Calculated properties

formula, symmetry, system, theory, calculated smallest direct gap [eV]
barium zinc fluoride (BaZnF4), R-3m, 10 GPa, HSE06@PBE, 7.197